Computed values

* ZnCuIrLa [R3m]: r2SCAN permittivity at 633 nm (ε1) -6.0, permittivity at 633 nm (ε2) 23
* TiNbMn4 [R3m]: r2SCAN permittivity at 633 nm (ε1) 3.0, permittivity at 633 nm (ε2) 30
* As2TeSe6 [C2/m]: r2SCAN+rVV10 permittivity at 633 nm (ε1) 21, permittivity at 633 nm (ε2) 6.6
* Al2Pd8B [C2/m]: r2SCAN permittivity at 633 nm (ε1) -5.2, permittivity at 633 nm (ε2) 18
* Pd3LaSi [Imma]: r2SCAN permittivity at 633 nm (ε1) -0.28, permittivity at 633 nm (ε2) 19
* Nb2NiSn [P4/mmm]: r2SCAN permittivity at 633 nm (ε1) -2.0, permittivity at 633 nm (ε2) 17
* Y5PS5 [C2/m]: r2SCAN permittivity at 633 nm (ε1) 1.2, permittivity at 633 nm (ε2) 1.1
* PtIr4Rh4 [I4/mmm]: r2SCAN permittivity at 633 nm (ε1) -33, permittivity at 633 nm (ε2) 36